When the etch step (*O)SiF3 + HF(g) + H2O(g) → *OH + H2O(g) + SiF4(g) (HF breaking the last Si-O back bond, with H2O as the proton's relay; once the site has reacted with 1 HF) on α-quartz SiO2(0001) with 9.7 F per nm² (1.44 nm² cell) is calculated with r2SCAN+rVV10 (remark: not checked against measurements), the total binding energy of the two coadsorbed reactants relative to the free molecules and surface (negative if bound) is -0.85 eV, the ΣE(isolated products) − ΣE(isolated reactants) is -0.09 eV, the reaction energy from separated reactants to adsorbed products is -1.30 eV and the combined desorption energy of the two volatile products is 1.20 eV.
When the etch step (*Si)(*SiH)2SiH + HF(g) + H2O(g) → (*Si)(*SiH)2SiF + H2(g) + H2O(g) (HF replacing H, with H2O as the proton's relay) on H-terminated Si(110) (one H per surface Si atom) (supercell cross-section 1.25 nm²) is calculated with HSE06-D3(BJ)//r2SCAN+rVV10 with a ωB97M-V cluster correction (remark: not checked against measurements), the total binding energy of the two coadsorbed reactants relative to the free molecules and surface (negative if bound) is -0.64 eV, the ΣE(isolated products) − ΣE(isolated reactants) is -0.94 eV, the reaction energy from separated reactants to adsorbed products is -1.21 eV and the combined desorption energy of the two volatile products is 0.28 eV.